Computed values

We ran one-shot HSE06 on r2SCAN+rVV10 orbitals and geometries on a free-standing (101) film of 8 cation layers cut from polar orthorhombic (Pca21) Hf0.5Zr0.5O2 (polar axis c, Hf and Zr in alternate planes, with 3 × (O added as a peroxide) on each face per 37 Å² cell) (remark: not checked against measurements; the bare film is only metastable) and found that its ionization energy shift with respect to the bare film (referenced to the bulk band edge, average of both faces) is 1.48 eV.